compound & case & theory & remark & result \\
\hline
a C vacancy near the interface of SiO2 on 4H-SiC(1-100) & 3.7 Å into the 4H-SiC from interface 1, at a site bonded to 4 Si & hybrid DFT (HSE06) & one site in one model; this method missed its lab check & spacing of the (q/q−1) and (q+1/q) charge transition levels, U_eff = ε(q/q−1) − ε(q+1/q), at q = +1 0.28 eV; spacing of the (q/q−1) and (q+1/q) charge transition levels, U_eff = ε(q/q−1) − ε(q+1/q), at q = 0 1.12 eV; spacing of the (q/q−1) and (q+1/q) charge transition levels, U_eff = ε(q/q−1) − ε(q+1/q), at q = -1 0.08 eV \\
Sc on Hf's site near the interface of monoclinic HfO2(001) on amorphous SiO2 & 1.1 Å into the monoclinic HfO2 from interface 2, at a site bonded to 7 O & HISS & one site in one model; involves a charge at which the stack's own anions bond to each other; the same calculation in HSE06 missed its lab check & spacing of the (q/q−1) and (q+1/q) charge transition levels, U_eff = ε(q/q−1) − ε(q+1/q), at q = 0 -0.16 eV \\